formula & symmetry & system & functional & remark & result & expt. \\
\hline
WSr$_{3}$O$_{6}$ & C2/m, No. 12 & -1% biaxial strain in the (010) plane & HSE06 hybrid DFT & - & lattice constant a 10.02 Å; lattice constant b 5.968 Å; lattice constant c 5.916 Å; density 6.113 g/cm³; mean distance to the nearest neighbour 2.083 Å; shortest distance from W to its first shell of neighbours 1.920 Å & - \\
Ti$_{2}$CN & C2/m, No. 12 & +3% uniaxial strain along [100] & r2SCAN meta-GGA & - & density of states within about 0.2 eV of the Fermi level 0.321 states/eV per atom; energy relative to the unstrained cell 13.00 meV/atom; uniaxial stress, positive in tension 14.30 GPa & - \\
Co$_{3}$NbSi$_{2}$ & P4/mmm, No. 123 & on the lattice of NbCo3Al2 & r2SCAN meta-GGA & - & reflectance at 589 nm 47.53 %; refractive index at 589 nm 3.564; extinction coefficient at 589 nm 2.517; refractive index at 193 nm 2.382; extinction coefficient at 193 nm 2.292 & - \\
PtN$_{2}$ & Pa$\bar{3}$, No. 205 & +1.6% biaxial strain in the (001) plane & r2SCAN+D3(BJ)+SOC & - & mean electron effective mass 0.40 m_e & - \\
MgZr3C & Pm-3m & - & MACE-MPA-0 (machine-learned potential) & - & bulk modulus 113 GPa & - \\
ScHfAs & P4/nmm & - & GGA-PBEsol & - & bulk modulus 110 GPa & - \\
InSbSeTe$_{2}$ & R$\bar{3}$m, No. 166 & R-3m order with 0% unlike pairs & HSE06+D3(BJ) & - & theoretical band gap 0.00 eV & - \\
AgRbCsSb & P2$_{1}$/m, No. 11 & - & TASK & doubtful & mean electron effective mass 0.51 m_e & - \\
MgBe4SSe4 & R3m & +3% biaxial strain in the (10-10) plane & PET-OMAD-S (machine-learned potential) & - & volume 18.7 Å³/atom & - \\
SiP2O6F2 & P-3 & +0.75% biaxial strain in the (0001) plane & r2SCAN+D3(BJ) & - & energy relative to the unstrained cell 0.367 meV/atom; mean in-plane stress, positive in tension 1.057 GPa & - \\
PbCaSeS & P4mm, No. 99 & - & GGA-PBEsol & without LO-TO splitting & highest zone-center phonon frequency 230 cm-1 & - \\
W$_{2}$TaGe & Ama2, No. 40 & - & SevenNet-0 (machine-learned potential) & - & formation energy -0.16 eV/atom & - \\
SnNaCl$_{3}$ & P1, No. 1 & on the lattice of AgSnCl3 & TASK & - & theoretical smallest direct gap 4.556 eV & - \\
InSiTe$_{3}$ & - & two-dimensional structure, -1.5% biaxial strain in its plane & PET-OMat-S (machine-learned potential) & - & energy relative to the unstrained cell 3.786 meV/atom; mean in-plane stress, positive in tension -0.938 N/m & - \\
Cu$_{2}$PdCo$_{2}$ & C2/m, No. 12 & spins parallel & DFT-LDA & - & theoretical band gap 0.00 eV & - \\
ZnSe & P6$_{3}$mc, No. 186 & -2.4% uniaxial strain along [11-20] & HISS & - & theoretical smallest direct gap 2.870 eV & unstrained ZnSe (zincblende, F-43m): band gap 2.67 eV \\